Simulation summary

compound; case; theory; remark; result
amorphous InGaZnO4 (cooled at 3 K/ps); "In atom (bonded to 5 O; 3.88 Å from the defect) at an O vacancy holding one H (charge +1; as H on metal; the missing O was bonded to 1 In, 1 Ga and 2 Zn; nearest metals Zn at 1.7 Å, Zn at 1.8 Å, Ga at 2.1 Å, In at 3.0 Å and Zn at 3.2 Å)"; r²SCAN; "such values missed their lab check, which had only other elements; a learned potential made the glass; includes a lasting rearrangement of the glass"; "¹¹⁵In quadrupolar coupling constant C_Q 92 MHz; EFG tensor asymmetry 0.85"
amorphous mixed oxide of indium, gallium and zinc in the atomic proportions 4:1:1; In atom (bonded to 6 O at 2.07 to 2.38 Å), defect-free, quenched sample 4; LAK on r2SCAN geometries; "such values missed their lab check, which had only other elements; a learned potential made the glass"; ¹¹⁵In quadrupolar coupling constant C_Q 246 MHz
amorphous InGaO_x (In/Ga = 3/1); "In atom (bonded to 6 O; 3.91 Å from the defect) at interstitial H (charge +1; as a hydroxyl; nearest metals In at 2.7 Å, In at 2.8 Å, In at 2.8 Å, Ga at 3.0 Å and In at 3.2 Å)"; HSE06 on r2SCAN geometries; "such values missed their lab check, which had only other elements; a learned potential made the glass; includes a lasting rearrangement of the glass"; ¹¹⁵In quadrupolar coupling constant C_Q -242 MHz
amorphous In-Ga oxide (In:Ga = 2:1); "In atom (bonded to 6 O; 3.63 Å from the defect) at interstitial H (charge -1; as H on metal; nearest metals In at 1.9 Å, In at 1.9 Å, In at 2.8 Å, In at 3.0 Å and In at 3.3 Å)"; LAK on r2SCAN geometries; "such values missed their lab check, which had only other elements; a learned potential made the glass; usually not the lowest form at this charge; includes a lasting rearrangement of the glass"; ¹¹⁵In quadrupolar coupling constant C_Q -162 MHz
amorphous mixed oxide of indium, gallium and zinc in the atomic proportions 2:1:1; In atom (bonded to 6 O at 2.11 to 2.46 Å), defect-free, quenched sample 6; HSE06 on r2SCAN geometries; "such values missed their lab check, which had only other elements; a learned potential made the glass"; ¹¹⁵In quadrupolar coupling constant C_Q 236 MHz
amorphous mixed oxide of indium, gallium and zinc in the atomic proportions 10:1:1; In atom (bonded to 6 O at 2.13 to 2.43 Å), defect-free, quenched sample 2; r2SCAN with semicore states; "such values missed their lab check, which had only other elements; a learned potential made the glass"; ¹¹⁵In quadrupolar coupling constant C_Q 222 MHz
amorphous InZnO_x (In/Zn = 1/3); In atom (bonded to 6 O at 2.14 to 2.62 Å), defect-free, quenched sample 2; r2SCAN with semicore states; "such values missed their lab check, which had only other elements; a learned potential made the glass"; ¹¹⁵In quadrupolar coupling constant C_Q 241 MHz
amorphous In2O3; "In atom (bonded to 6 O; 3.66 Å from the defect) at an O vacancy holding one H (charge -1; as H on metal; the missing O was bonded to 3 In; nearest metals In at 1.4 Å, In at 1.9 Å, In at 2.3 Å, In at 3.1 Å and In at 3.8 Å)"; r²SCAN; "such values missed their lab check, which had only other elements; a learned potential made the glass; metals trap two of the electrons, and in HSE06 such forms are almost never as stable as charge +1; the sign means little, as η is near 1"; "¹¹⁵In quadrupolar coupling constant C_Q 118 MHz; EFG tensor asymmetry 0.98"
amorphous mixed oxide of indium, gallium and zinc in the atomic proportions 1:3:2; "In atom (bonded to 5 O; 2.67 Å from the defect) at interstitial H (charge +1; as a hydroxyl; nearest metals Ga at 2.4 Å, In at 2.7 Å, In at 2.7 Å, Ga at 3.0 Å and Zn at 3.3 Å)"; HSE06 on r2SCAN geometries; "such values missed their lab check, which had only other elements; a learned potential made the glass; the sign means little, as η is near 1"; ¹¹⁵In quadrupolar coupling constant C_Q -179 MHz
amorphous mixed oxide of indium, gallium and zinc in the atomic proportions 2:1:3; In atom (bonded to 5 O at 2.04 to 2.28 Å), defect-free, quenched sample 1; r²SCAN; "such values missed their lab check, which had only other elements; a learned potential made the glass"; "¹¹⁵In quadrupolar coupling constant C_Q -194 MHz; EFG tensor asymmetry 0.61"
amorphous mixed oxide of indium, gallium and zinc in the atomic proportions 1:1:4; "In atom (bonded to 6 O; 3.53 Å from the defect) at an O vacancy holding two H (charge 0; as two H on metals; the missing O was bonded to 1 In and 3 Zn; nearest metals Zn at 1.9 Å, Zn at 2.1 Å, Zn at 2.3 Å, In at 2.6 Å and Zn at 3.1 Å)"; r²SCAN; "such values missed their lab check, which had only other elements; a learned potential made the glass"; "¹¹⁵In quadrupolar coupling constant C_Q 95 MHz; EFG tensor asymmetry 0.45"
amorphous In-Zn oxide (In:Zn = 2:1); "In atom (bonded to 5 O; 2.70 Å from the defect) at interstitial H (charge +1; as a hydroxyl; nearest metals Zn at 2.7 Å, In at 2.7 Å, In at 2.9 Å, Zn at 3.0 Å and In at 3.2 Å)"; HSE06 on r2SCAN geometries; "such values missed their lab check, which had only other elements; a learned potential made the glass; the sign means little, as η is near 1"; ¹¹⁵In quadrupolar coupling constant C_Q -225 MHz
amorphous mixed oxide of indium, gallium and zinc in the atomic proportions 3:1:2; "In atom (bonded to 5 O; 3.98 Å from the defect) at interstitial H (charge -1; as a hydroxyl; nearest metals In at 2.4 Å, In at 2.5 Å, Ga at 2.6 Å, Zn at 2.7 Å and Zn at 2.8 Å)"; r²SCAN; "such values missed their lab check, which had only other elements; a learned potential made the glass; metals trap two of the electrons, and in HSE06 such forms are almost never as stable as charge +1; the sign means little, as η is near 1"; "¹¹⁵In quadrupolar coupling constant C_Q 148 MHz; EFG tensor asymmetry 0.97"
amorphous mixed oxide of indium, gallium and zinc in the atomic proportions 2:3:1; "In atom (bonded to 5 O; 3.18 Å from the defect) at interstitial H (charge -1; as a hydroxyl; nearest metals Zn at 2.5 Å, Ga at 2.6 Å, In at 2.8 Å, In at 2.9 Å and In at 3.0 Å)"; r²SCAN; "such values missed their lab check, which had only other elements; a learned potential made the glass; metals trap two of the electrons, and in HSE06 such forms are almost never as stable as charge +1; includes a lasting rearrangement of the glass"; "¹¹⁵In quadrupolar coupling constant C_Q -316 MHz; EFG tensor asymmetry 0.64"
amorphous mixed oxide of indium, gallium and zinc in the atomic proportions 4:2:3; "In atom (bonded to 6 O; 3.97 Å from the defect) at interstitial H (charge +1; as a hydroxyl; nearest metals Zn at 2.4 Å, Zn at 2.5 Å, Ga at 2.6 Å, In at 2.7 Å and In at 2.8 Å)"; r²SCAN; "such values missed their lab check, which had only other elements; a learned potential made the glass; the sign means little, as η is near 1"; "¹¹⁵In quadrupolar coupling constant C_Q -150 MHz; EFG tensor asymmetry 0.92"
amorphous mixed oxide of indium, gallium and zinc in the atomic proportions 1:1:2; "In atom (bonded to 6 O; 3.31 Å from the defect) at interstitial H (charge +1; as a hydroxyl; nearest metals Zn at 2.5 Å, Zn at 2.6 Å, Zn at 2.6 Å, Zn at 2.9 Å and Zn at 3.0 Å)"; HSE06 on r2SCAN geometries; "such values missed their lab check, which had only other elements; a learned potential made the glass; includes a lasting rearrangement of the glass"; ¹¹⁵In quadrupolar coupling constant C_Q -256 MHz
amorphous InZnO_x (In/Zn = 1/1); In atom (bonded to 6 O at 2.14 to 2.32 Å), defect-free, quenched sample 4; r2SCAN with semicore states; "such values missed their lab check, which had only other elements; a learned potential made the glass"; ¹¹⁵In quadrupolar coupling constant C_Q -107 MHz
amorphous In-Ga-Zn oxide (In:Ga:Zn = 5:1:3); "In atom (bonded to 4 O; to 5 O without the defect; 2.58 Å from the defect) at an O vacancy (charge +2; the missing O was bonded to 4 In; nearest metals In at 2.1 Å, In at 2.4 Å, In at 2.5 Å, In at 2.6 Å and Zn at 3.7 Å)"; HSE06 on r2SCAN geometries; "such values missed their lab check, which had only other elements; a learned potential made the glass"; ¹¹⁵In quadrupolar coupling constant C_Q 347 MHz
amorphous mixed oxide of indium, gallium and zinc in the atomic proportions 3:2:1; "In atom (bonded to 5 O; 3.97 Å from the defect) at an O vacancy holding one H (charge -1; as H on metal; the missing O was bonded to 3 In and 1 Ga; nearest metals Ga at 1.6 Å, In at 1.7 Å, In at 2.3 Å, In at 2.5 Å and Ga at 3.7 Å)"; HSE06 on r2SCAN geometries; "such values missed their lab check, which had only other elements; a learned potential made the glass; it may ionize in a larger cell; metals trap two of the electrons, and in HSE06 such forms are almost never as stable as charge +1"; ¹¹⁵In quadrupolar coupling constant C_Q 225 MHz
amorphous In-Ga-Zn oxide (In:Ga:Zn = 2:2:1); "In atom (neighbours O at 2.05, 2.15, 2.26, 2.40 and 2.64 Å; H at 1.72 Å; nearest metal Ga at 3.20 Å; 1.72 Å from the defect) at interstitial H (charge -1; as H on metal; nearest metals In at 1.7 Å, Ga at 2.5 Å, Ga at 2.6 Å, Ga at 3.3 Å and Ga at 3.3 Å)"; r²SCAN; "such values missed their lab check, which had only other elements; a learned potential made the glass; the structure isn't a minimum in HSE06; usually not the lowest form at this charge"; "¹¹⁵In quadrupolar coupling constant C_Q -544 MHz; EFG tensor asymmetry 0.85"